PBEsol gives the band of the symmetric Ge-H stretch of GeH3 bonded to Si (2 modes per cell) at the reacting site after the step Ge2H6(g) → GeH3* + GeH3* (at the two atoms of one dimer (bare Si and bare Si)) on Si(001)-2×1 with all other surface sites capped by H (lateral cell size 2.4 nm²) (remark: the product may have lower forms) a harmonic wavenumber (intensity-weighted mean) of 2057 cm-1.
PBEsol predicts that the band of the O-H stretch of hydrogen-bonded OH bonded to Si (the higher in wavenumber of 2 such; one mode per cell) at the reacting site after the step Hf-O-H* + SiCl4 → Hf-O-SiCl3* + HCl (earlier: HfCl4 binds at O-H and loses Cl as HCl, then H2O replaces the grafted group's Cl with OH, releasing HCl (three times)) on hydroxylated (101) face of α-cristobalite SiO2 with 4.9 OH nm⁻² present as single silanols (lateral cell size 1.6 nm²) (remark: such values missed their lab check in r2SCAN+rVV10; the product may have lower forms) has a harmonic wavenumber of 3172 cm-1.
rev-vdW-DF2 predicts that the band of the bend of OH bonded to Si (2 modes per cell) at the reacting site after the step O-H* + SiMe3(NMe2) → O-SiMe3* + HNMe2 on 4H-SiC(0001), with one OH on each top Si atom (1.0 nm² cell) (remark: an idealized termination; the product may have lower forms) has a harmonic wavenumber (intensity-weighted mean) of 934 cm-1.
r²SCAN+rVV10 gives the band of the rock of NH2 bonded to two Si (one mode per cell) at the reacting site before the step N-MoF5* + N2H4 → N-MoF4(NHNH2)* + HF (earlier: MoF6 binds at N-H and loses F as HF; one surface proton had also moved) on NH2/NH-terminated β-Si3N4(0001) (6.0 NH2 nm⁻², 6.0 NH nm⁻²) (lateral cell size 1.5 nm²) (remark: such values missed their lab check in r2SCAN+rVV10; less sure, as it couples to atoms that were held) a harmonic wavenumber of 774 cm-1.
rev-vdW-DF2 predicts that the band of the antisymmetric C-H stretch of CH3 bonded to Si (6 modes per cell) at the reacting site after the step SiMe3(NMe2) → SiMe3* + NMe2* on adsorbate-free (-111) face of monoclinic-phase HfO2 (lateral cell size 1.3 nm²) (remark: such values missed their lab check in r2SCAN+rVV10; the product may have lower forms) has a harmonic wavenumber (intensity-weighted mean) of 3007 cm-1.
RPBE at r²SCAN's lattice predicts that an O(i) center in corundum (Al2O3) (charge +1, C1 symmetry, local vibrational mode: the only one, mainly a stretch of O-O) (remark: its lab check passed, but had no case like this) has a harmonic wavenumber of 1065 cm-1.